- cubic AgZr3 (space group Pm-3n): HSE06 D(E) averaged from about 0.2 eV below to about 0.2 eV above E_F 0.820 states/eV per atom
- double perovskite La2MgGeO6: LDA+U lowest ω_opt(Γ) (< 0 if imaginary) 21.18 cm⁻¹, direction-averaged optical dielectric constant 4.756, long-wavelength index of refraction (isotropic average) 2.181, n_e − n_o -0.043
- rhombohedral LiRbBr2 (space group R-3m): GW (G0W0@r2SCAN) calculated bandgap 6.75 eV
- cubic Sr3AsBr3 (space group Pm-3m): r2SCAN+D3(BJ) formation energy per atom -2.25 eV atom⁻¹
- BaNi2Si (space group R-3m): r2SCAN D(E) averaged from about 0.2 eV below to about 0.2 eV above E_F 0.687 states/eV per atom, mean Fermi speed 4.292 10⁵ m/s, ħω_p (directional average) 5.075 eV, free-carrier plasma energy in the ab plane 6.066 eV, c-axis Drude plasma frequency 1.921 eV, ρ × λ (directional average) 11.12 10⁻¹⁶ Ω m²
- orthorhombic Ga3NPAs (space group Imm2): PET-OMAD-S (machine-learned potential) (remark: without LO-TO splitting) highest Γ-point phonon frequency 454 cm⁻¹
- orthorhombic silicon(IV) oxide (SiO2) (space group Pnma): r2SCAN calculated bandgap 6.98 eV; vs experiment: SiO2 (phase not stated): band gap = 8.8 eV
- tetragonal Bi2GaAu3 (space group I4/mmm): SevenNet-0 (machine-learned potential) lowest ω_opt(Γ) (< 0 if imaginary) -25.96 cm⁻¹
- Cs2NaZnF6 (space group Fm-3m): OFR2 calculated bandgap 0.00 eV
- trigonal Sc2S2Te (space group P-3m1): PBEsol (remark: doubtful) direction-averaged optical dielectric constant 11.77, directionally averaged lattice thermal conductivity κ_L at 300 K 2.000 W/m·K, basal-plane (⊥ c) lattice thermal conductivity at T = 300 K 1.779 W/m·K, lattice thermal conductivity κ_L along c at 300 K 2.442 W/m·K, lattice thermal conductivity (κ_xx + κ_yy + κ_zz)/3 at 300 K with one isotope per element 2.010 W/m·K, long-wavelength index of refraction (isotropic average) 3.430
- tetragonal Al2CsKSi2 (space group P4mm): SevenNet-0 (machine-learned potential) (remark: doubtful: it relaxed to a cell whose proportions differ from the given one's by over 8%) lowest ω_opt(Γ) (< 0 if imaginary) 36.48 cm⁻¹
- rhombohedral SnVO2 (space group R-3m): SevenNet-l3i5 (machine-learned potential) (remark: without LO-TO splitting) highest Γ-point phonon frequency 496 cm⁻¹
- monoclinic NiMg2N2 (space group C2/m): r2SCAN D(E) averaged from about 0.2 eV below to about 0.2 eV above E_F 0.133 states/eV per atom
- BaPdZn3 (space group I4mm): PBEsol lowest ω_opt(Γ) (< 0 if imaginary) 59.64 cm⁻¹
- PdAg5 (space group Cmmm), +1.6% biaxial strain in the (100) plane: LDA D(E) averaged from about 0.2 eV below to about 0.2 eV above E_F 0.285 states/eV per atom
- rhombohedral TaBiSrBaO6 (space group R3): PBEsol v_t (polycrystal) 2.492 km s⁻¹, Debye temperature (elastic) 336.0 K
- cubic tricopper silicide (Cu3Si) (space group Pm-3m), fixed Cu3Ge cell: mBEEF D(E) averaged from about 0.2 eV below to about 0.2 eV above E_F 0.297 states/eV per atom, mean Fermi speed 9.917 10⁵ m/s
- monoclinic AlIn3N4 (space group Pm): r2SCAN+SOC average volume per atom 14.1 Å3/atom
- Ba2IrCu (space group R3m): r2SCAN formation energy per atom -0.19 eV atom⁻¹
- Mg3SSe2 (space group Immm), -2% biaxial strain in the (001) plane: r2SCAN+rVV10 average volume per atom 18.7 Å3/atom
- trigonal Ni4PdCo (space group P3m1), +1.2% axial strain in the [11-20] direction: HISS (remark: doubtful: the cell isn't fully relaxed) calculated bandgap 0.00 eV
- hexagonal Lu2CN2O2 (space group P63/mmc): PET-MAD-S 1.6 (machine-learned potential) average volume per atom 13.1 Å3/atom
- triclinic HgAgCuGeS3Te (space group P1): HSE06 alloy formation enthalpy from the Cm parent compounds Ag2HgGeS3Te and Cu2HgGeS3Te 2.003 meV atom⁻¹
- orthorhombic MgK2Te2 (space group Ibam): PBEsol B_0 18 GPa